Calculated properties

At the r2SCAN+U level, Fe2GaMoO6 [R3] shows a calculated smallest direct band-gap energy E_g,dir of 1.73 eV.
At the r2SCAN meta-GGA level, Be2InSi2N5 [P2_1] shows a calculated smallest direct band-gap energy E_g,dir of 3.79 eV.
At the HSE06 hybrid DFT level, aluminum orthophosphate [I-4] shows a calculated smallest direct band-gap energy E_g,dir of 7.64 eV.
At the r2SCAN meta-GGA level, Ba2V2Se5 [P-1] shows a calculated smallest direct band-gap energy E_g,dir of 0.08 eV.
According to r2SCAN meta-GGA, Sr2WO4S [P-1] has a calculated smallest direct band-gap energy E_g,dir of 2.43 eV.
According to r2SCAN meta-GGA, MnScN2 [P-3m1] has a calculated smallest direct band-gap energy E_g,dir of 0.76 eV.
At the HSE06 hybrid DFT level, CsRbAu2 [Fm-3m] shows a calculated smallest direct band-gap energy E_g,dir of 1.83 eV and a calculated E_g^SOC of 0.75 eV.
According to HSE06 hybrid DFT, Ca3Hf2O7 [Cmc21] has a calculated smallest direct band-gap energy E_g,dir of 6.26 eV.
At the r2SCAN meta-GGA level, Sc2VON2 [Immm] shows a calculated smallest direct band-gap energy E_g,dir of 1.08 eV.
According to HSE06 hybrid DFT, MgSO3·5H2O [Cm] has a calculated smallest direct band-gap energy E_g,dir of 6.29 eV.
According to HSE06 hybrid DFT, RbPbBi [Pnma] has a calculated smallest direct band-gap energy E_g,dir of 1.33 eV and a calculated E_g^SOC of 1.07 eV.
According to HSE06 hybrid DFT, Ca3CoO4 [Pmmm] has a calculated smallest direct band-gap energy E_g,dir of 2.88 eV.